{"compound": "SrAu₃In₃", "space_group": "Pmmn", "system": "(120) surface", "method": "r²SCAN", "work function [eV]": 3.89}
{"compound": "In₅Sn₂Bi₅", "space_group": "C2/m", "method": "r²SCAN+rVV10, for the best-conducting or the mean polarisation", "lowest plasmon energy for the most conductive or the average polarisation [eV]": 12.52}
{"compound": "HgGa₄As₄S", "space_group": "R3m", "method": "DD-RSH-CAM with spin-orbit coupling", "calculated band gap E_g [eV]": 1.11}
{"compound": "Cu2HgSiTe4", "space_group": "I-42m", "lab value": "density = 6.5416 g/cm³ (tetragonal, calculated from X-ray cell)", "method": "HSE06+D3", "calculated min. direct gap [eV]": 1.01, "calculated band gap with SOC [eV]": 0.72, "mass density [g/cm³]": 6.73, "E_hull (compound itself excluded from the hull) [meV atom⁻¹]": -16}
{"compound": "wurtz-kesterite copper zinc tin sulfide", "method": "r²SCAN", "κ_L along the highest-κ direction at 300 K (r2SCAN, BTE) [W/(m K)]": 9.10}
{"compound": "CaMg₅Sb₄", "space_group": "P3̄m1", "system": "temperature: 900, bands: hse06, doping: 19", "method": "Boltzmann transport at a constant relaxation time (r²SCAN's bands fitted to HSE06's, with spin-orbit coupling)", "Seebeck coefficient at 900 K and a hole concentration of 10¹⁹ cm⁻³ in the constant relaxation time approximation [μV K⁻¹]": 317, "conductivity mass of holes (p = 10¹⁹ cm⁻³, T = 900 K) [m0]": 0.46, "hole Fermi-surface complexity factor (carrier density 10¹⁹ cm⁻³, T = 900 K)": 1.0, "power factor S²σ at optimal hole doping at 900 K for a relaxation time of 10 fs [μW/(cm K²)]": 14.4, "doping-optimized p-type power factor along the most favorable axis at 900 K for a 10 fs scattering time [μW/(cm K²)]": 20.0, "p-type power factor anisotropy at 900 K (best-axis peak over worst-axis value at the same doping)": 17.9}
{"compound": "scheelite-type silver pertechnetate", "space_group": "I4₁/a", "method": "r²SCAN", "mass density [g/cm³]": 5.52, "E_hull (compound itself excluded from the hull) [meV atom⁻¹]": -154, "cohesive energy E_c [eV atom⁻¹]": 4.64}
{"compound": "Ag₂ZnSnTeS₃", "space_group": "Cm", "method": "r²SCAN", "κ_L along a at 300 K (BTE, r2SCAN) [W/(m K)]": 0.93, "lattice contribution to the thermal conductivity along b at 300 K (Boltzmann transport, r2SCAN meta-GGA) [W/(m K)]": 1.12, "c-axis κ_lat at 300 K from first-principles Boltzmann transport (r²SCAN) [W/(m K)]": 0.80, "mean free path above which phonons carry half of the heat at 300 K (Boltzmann transport, r²SCAN) [nm]": 7.9, "Tr(κ_L)/3 of the isotopically pure material at 300 K (BTE, r2SCAN functional) [W/(m K)]": 0.92, "4ph share of heat-carrying phonon scattering at T = 300 K in r2SCAN [%]": 28.7}
{"compound": "V₂B₃", "space_group": "Cmcm", "method": "phonons alone in r²SCAN, at 300 K", "electron mean free path λ at 300 K (r2SCAN) [nm]": 8.6}
{"compound": "WFe2", "space_group": "P63/mmc", "method": "r²SCAN", "G [GPa]": 120, "modulus of elasticity [GPa]": 307}
{"compound": "SrThV₂O₈", "space_group": "I4̄m2", "method": "HSE06", "magnetization M [μB per atom]": 0.00}
{"compound": "CuCd₂AlS₄", "space_group": "I4̄", "method": "r²SCAN+rVV10", "calculated min. direct gap [eV]": 1.34}